Computed values

orthorhombic perovskite neodymium scandate (001) on top of orthorhombic perovskite yttrium scandate (001) by r2SCAN+rVV10 → work of separation 3.38 J/m^2, shortest nearest-neighbour distance across the interface 2.07 angstrom, interface dipole potential -0.30 eV
1L h-BN on a titanium carbide (100) electrode by r2SCAN+rVV10 with HSE06 band edges → Schottky barrier height for electrons 3.016 eV, Schottky barrier height for holes 2.605 eV
CoGa on O-terminated diamond(001) by r2SCAN → interfacial energy -1.80 J/m^2
Fdd2 Sr3P4(010) on Pnma GeS(100) by r2SCAN+rVV10 with HSE06 band edges → barrier height for holes going from the film to the substrate 0.03 eV, barrier height for electrons going from the substrate to the film -0.16 eV
aluminum (001)/PdCoO2 (01−12) stack by r2SCAN+rVV10 → separation between the metal and substrate slabs 1.48 angstrom
orthorhombic AlInN2 (110) [wurtzite (10-10)] on top of trigonal Ag2BaS2 (10-11) by r2SCAN+rVV10 with HSE06 band edges → barrier height for holes going from the film to the substrate -0.32 eV, barrier height for electrons going from the substrate to the film 0.21 eV
hexagonal nickel arsenide (10-10)/1:2 ordered perovskite barium magnesium niobate (11-20) interface by r2SCAN+rVV10 with HSE06 band edges (remark: this method failed a lab check: a barrier's change between two metals on one substrate) → Schottky barrier height for electrons 0.48 eV, Schottky barrier height for holes 3.78 eV
interface between a-Ti0.8Ga0.2O1.9 and gallium nitride by r2SCAN with hybrid band edges (remark: a learned potential made the glass; this method failed a lab check: barrier for electrons) → barrier height for electrons going from the semiconductor to the insulator 0.649 eV
hexagonal beryllium oxide (10-10) on top of 4H-CdBr2 (0001) [4H polytype] by r2SCAN+rVV10 with HSE06 band edges → barrier height for holes going from the film to the substrate -0.47 eV, barrier height for electrons going from the substrate to the film 5.24 eV
P-3m1 CaCd2P2(0001) on Pmn21 Cu2ZnSiS4(010) by r2SCAN+rVV10 → work of separation 0.68 J/m^2, shortest nearest-neighbour distance across the interface 2.16 angstrom, interface dipole potential -0.56 eV
AlxGa1−xN (x = 0.375)–gallium nitride heterointerface grown on ZnO(0001) by HSE06 with spin–orbit coupling → barrier height for electrons going from the first layer to the second layer -0.419 eV, calculated band gap of the first layer 3.634 eV, calculated band gap of the second layer 3.036 eV
aluminum antimonide (110) with a nickel disilicide overlayer by r2SCAN with HSE06 band edges (remark: this method failed a lab check: a barrier's change between two contacts on one III–V crystal; this method failed a lab check: a barrier's change between two nitrides or other such compounds on Si or Ge) → Schottky barrier height for electrons 0.91 eV, Schottky barrier height for holes 0.66 eV
silicon (110) with a tantalum disilicide overlayer, with In segregated at the interface by r2SCAN with HSE06 band edges (remark: this method failed its lab check) → Schottky barrier height for electrons 0.49 eV, Schottky barrier height for holes 0.62 eV
amorphous Sm0.9Nb0.1O1.6 on GaN by r2SCAN with hybrid band edges (remark: a learned potential made the glass; 4f levels left out) → barrier height for holes going from the semiconductor to the insulator 0.943 eV
monoclinic Pd7Se2 (100) on top of hexagonal lithium phosphide (0001) by r2SCAN+rVV10 → shortest nearest-neighbour distance across the interface 2.27 angstrom, interface dipole potential 2.36 eV
orthorhombic dicalcium silicate (100) on top of cubic lead sulfide (110) by r2SCAN+rVV10 with HSE06 band edges → barrier height for holes going from the film to the substrate -3.17 eV
cubic strontium fluoride (111) on top of graphene by r2SCAN+rVV10 (remark: an idealized interface; this method failed its lab check) → reciprocal of the relaxed-ion interface capacitance per unit area 6.2 m²/F, relaxed-ion EOT penalty 2.1 angstrom
orthorhombic phosphorus (010) on top of rhombohedral RbErO2 (0001) by r2SCAN+rVV10 with HSE06 band edges (remark: 4f levels left out) → barrier height for holes going from the film to the substrate 0.23 eV, barrier height for electrons going from the substrate to the film -4.47 eV
α-Ga2O3 (11-20) with a Nb3Au overlayer by r2SCAN with HSE06 band edges (remark: this method failed its lab check) → Schottky barrier height for electrons 0.58 eV, Schottky barrier height for holes 4.05 eV
hexagonal molybdenum diselenide (0001) on top of stannite-type silver zinc tin sulfide (001) by r2SCAN+rVV10 → work of separation 0.41 J/m^2, shortest nearest-neighbour distance across the interface 2.72 angstrom, interface dipole potential -0.47 eV
molybdenum/a-ZrO2 gate stack by r2SCAN (remark: a learned potential made the glass; this method failed a lab check: effective work function on HfO₂) → effective work function 4.065 eV
tetragonal InGaAs2 (100) [zincblende (110)] on top of cubic germanium telluride (110) by r2SCAN+rVV10 with HSE06 band edges → barrier height for holes going from the film to the substrate -0.64 eV, barrier height for electrons going from the substrate to the film -0.36 eV
CaF2-type nickel disilicide (110) on top of monoclinic yttrium orthosilicate (20-1) by r2SCAN+rVV10 (remark: this method failed a lab check: work of separation) → work of separation 0.93 J/m^2
tetragonal yttrium disilicide (101) on top of cubic zirconia (111) by r2SCAN+rVV10 → shortest nearest-neighbour distance across the interface 1.76 angstrom, interface dipole potential 0.14 eV